Calculated properties

We ran PET-OMat-S (machine-learned potential) on BaSrBiCl [P4/mmm] and found that its E_form is -1.52 eV atom⁻¹.
When a freestanding sheet of Bi2O2BrCl [Imma] (1-layer) is calculated with MACE-MPA-0+D3(BJ) (machine-learned potential), the E_form is -1.44 eV atom⁻¹.
We ran PBE on Sc2GaAlO6 [R3] and found that its E_form is -2.92 eV atom⁻¹.
We ran r2SCAN on Na2AgCuI4 [P-42m] and found that its E_form is -0.92 eV atom⁻¹.
When Ti2Cl3Br3 [Pm] is calculated with PBE+D3(BJ), the E_form is -1.59 eV atom⁻¹.
We ran SevenNet-0+D3(BJ) (machine-learned potential) on 2H-copper indium oxide and found that its E_form is -1.17 eV atom⁻¹.
When chalcopyrite copper indium diselenide [I-42d] is calculated with PBEsol, the E_form is -0.41 eV atom⁻¹. Experiment gives CuInSe2 (I-42d) a formation enthalpy of -200 kJ/mol, or -0.52 eV/atom.
We ran PET-MAD-S 1.6 (machine-learned potential) on HgCdSeTe [R3m] and found that its E_form is -0.45 eV atom⁻¹.
When a sheet of Sr2CuO2I2 [I4/mmm] (1 layer) is calculated with MACE-MPA-0 (machine-learned potential) (remark: doubtful: it includes the strain energy of another functional's geometry), the E_form is -1.89 eV atom⁻¹.
When InAlB2Sb4 [Cm] is calculated with PBEsol, the E_form is 0.39 eV atom⁻¹.
We ran PBE+D3(BJ) on a sheet of W2MoS3Se3 [Cm] (1 layer) and found that its E_form is -0.67 eV atom⁻¹.
When HfSi3O8 [C2] is calculated with r2SCAN+rVV10 (remark: doubtful: it includes the strain energy of another functional's geometry), the E_form is -3.15 eV atom⁻¹.
We ran PBEsol on Cs2KRbS6 [Cm] and found that its E_form is -0.86 eV atom⁻¹.
When NaLiSn4As4 [P2/m] is calculated with PBE+rVV10L (remark: doubtful: it includes the strain energy of another functional's geometry), the E_form is -0.26 eV atom⁻¹.
When CaZn2Sb2 [P-3m1] is calculated with PBE (remark: doubtful: it includes the strain energy of another functional's geometry), the E_form is -0.44 eV atom⁻¹.
We ran r2SCAN on W4TaMo3 [Pm] and found that its E_form is 0.08 eV atom⁻¹.
We ran PBE on Sc3Al2N5 [Immm] and found that its E_form is -1.51 eV atom⁻¹.
We ran LDA on W3MoS4Te2Se2 [Pm] (remark: doubtful: it includes the strain energy of another functional's geometry) and found that its E_form is -0.70 eV atom⁻¹.
When HfZrN2 [Pmmn] is calculated with PET-OMat-S (machine-learned potential), the E_form is -1.77 eV atom⁻¹.
We ran PBEsol on niobium pentoxide (Nb2O5) [Pmmn] and found that its E_form is -2.76 eV atom⁻¹. As measured, Nb2O5 (phase not stated) has a formation enthalpy of -455.2 kcal/mol (298 K, combustion calorimetry).
When V2Pt5NiSi8 [Pm] is calculated with r2SCAN, the E_form is -0.56 eV atom⁻¹.
We ran r2SCAN+rVV10 on Cu2Ag4GaSn [Amm2] and found that its E_form is 0.07 eV atom⁻¹.
We ran MACE-MPA-0 (machine-learned potential) on Ni4GeSi [Pmn21] and found that its E_form is -0.43 eV atom⁻¹.
When W2MoSi3Ge3 [C2] is calculated with PBEsol (remark: doubtful: it includes the strain energy of another functional's geometry), the E_form is -0.21 eV atom⁻¹.
We ran MACE-MPA-0 (machine-learned potential) on Ti3MoN2 [Imm2] and found that its E_form is -1.12 eV atom⁻¹.
We ran PBEsol on ZrTi2N3 [Immm] (remark: doubtful: it includes the strain energy of another functional's geometry) and found that its E_form is -1.89 eV atom⁻¹.
When TaNbCN [Pmm2] is calculated with PET-MAD-S 1.6 (machine-learned potential), the E_form is -0.92 eV atom⁻¹.
When a sheet of Sb2SeTe2 [R-3m] (1 layer) is calculated with PBE+D3(BJ), the E_form is -0.07 eV atom⁻¹.
When GeScBiTe4 [I-4m2] is calculated with PET-OMAD-S (machine-learned potential), the E_form is -0.41 eV atom⁻¹.
When PtSSe [P21/m] is calculated with MACE-MPA-0 (machine-learned potential) (remark: doubtful: it includes the strain energy of another functional's geometry), the E_form is -0.31 eV atom⁻¹.
We ran r2SCAN on lanthanum metaphosphate (LaP3O9) [C2221] and found that its E_form is -2.79 eV atom⁻¹.
We ran MACE-MPA-0+D3(BJ) (machine-learned potential) on a freestanding sheet of Mg4I5Br3 [Cm] (1-layer) and found that its E_form is -1.48 eV atom⁻¹.